Simulation summary

Crystal  Case  Method  Remark  Result
gas-phase ion-pair formation e⁻ + AsMe2(SiMe3) → AsMe2⁻ + SiMe3⁺ + e⁻  -  r2SCAN-D4//ωB97X-D3(BJ)  not checked against measurements  thermodynamic threshold energy at 0 K 8.37 eV
gaseous CoOBr  name: bromooxocobalt  G0W0@ωB97X-D3(BJ)//ωB97X-D3(BJ)  not checked against measurements  E$_B$ of occupied level 1 (numbered from the HOMO, degenerate levels grouped) 10.8 eV; E$_B$ of occupied level 2 (numbered from the HOMO, degenerate levels grouped) 10.8 eV; E$_B$ of occupied level 3 (numbered from the HOMO, degenerate levels grouped) 11.8 eV; E$_B$ of occupied level 4 (numbered from the HOMO, degenerate levels grouped) 12.2 eV; E$_B$ of occupied level 5 (numbered from the HOMO, degenerate levels grouped) 12.2 eV; E$_B$ of occupied level 6 (numbered from the HOMO, degenerate levels grouped) 12.3 eV
bond-breaking step CH$_3$OH* → CH$_3$* + OH* on Ir(211) with a pre-adsorbed (EtCp) layer of 1.6 nm⁻²  1.82 nm² cell  optB88-vdW//rev-vdW-DF2  the same calculation in rev-vdW-DF2 missed its lab check on clean surfaces' barriers  activation energy from the adsorbed reactant 1.36 eV; E$_a$ of the reverse step, with the products adsorbed apart as the reference 2.43 eV; E$_a$,app (from the gas-phase reactant) 0.54 eV
4H-SiC(0001), with one H on each top Si atom  etch step (*C)3Si• + NF3(g) → (*C)3SiF + NF2(g) (the dangling bond taking F from NF3), 0.98 nm² cell  transition-state theory on r2SCAN+rVV10  this method missed its lab check on barriers; on the hexagonally stacked one of this polytype's two terraces; semilocal DFT tends to lower or remove radicals' barriers  common logarithm of the rate in s⁻¹ per empty site for crossing the barrier from the gas at 1 Torr and 25 °C 3.2; common logarithm of the rate in s⁻¹ per empty site for crossing the barrier from the gas at 1 Torr and 250 °C 3.1; common logarithm of the rate in s⁻¹ per empty site for crossing the barrier from the gas at 1 Torr and 600 °C 3.2; log₁₀ of the surface reaction rate constant k (s⁻¹) from the adsorbed state at 25 °C 11.2; log₁₀ of the surface reaction rate constant k (s⁻¹) from the adsorbed state at 250 °C 11.7
Si  N$_{Si}$-S$_{Si}$ complex, charge 0, spin 1/2, about C3v symmetry, nucleus: S with 3 Si at 2.31 Å, part of the defect, 2.31 Å from the atom with the most spin  DD-PBE0 on HSE06 geometries  the cell is far too small for this state; sensitive to the k-mesh; the isotropic part lacks core polarization  A$_{iso}$(³³S) 126 MHz; ³³S anisotropic hf interaction constant b (A$_{parallel}$ = a$_{iso}$ + 2b) 1.02 MHz
α-cristobalite SiO$_2$(101) with a single-silanol density of 4.9 nm⁻²  band of the rock of CH3 bonded to Hf (the lower in wavenumber of 2 such; one mode per cell) at the reacting site after the step O-H* + Hf(MeCp)2Me(OMe) → O-Hf(MeCp)2Me* + MeOH, 1.6 nm² cell  PBEsol  such values missed their lab check in r2SCAN+rVV10; the product may have lower forms  harmonic normal-mode frequency 584 cm⁻¹
CH$_3$CH$_2$I* → CH$_3$CHI* + H* on Ru(0001) precovered with 11.8 F/nm²  1.02 nm² cell  rev-vdW-DF2  this method missed its lab check on clean surfaces' barriers; the barrier may be far too high, as the path may not begin at the reactant's lowest pose  activation energy from the adsorbed reactant 1.80 eV; E$_a$ of the reverse step, with the products adsorbed apart as the reference 0.34 eV; E$_a$,app (from the gas-phase reactant) 0.43 eV
reaction HfCp2Cl* → HfCp2* + Cl* on Hf/N-terminated HfN(100)  -  harmonic transition-state theory on r2SCAN+rVV10//rev-vdW-DF2  the same calculation in rev-vdW-DF2 missed its lab check on barriers  log10(k$_f$/s⁻¹) at 200 °C 6.9; log10(k$_f$/s⁻¹) at 300 °C 7.9; log10(k$_f$/s⁻¹) at 400 °C 8.6; log10 k$_b$ (s⁻¹ per site, unit coverages) at 300 °C 8.9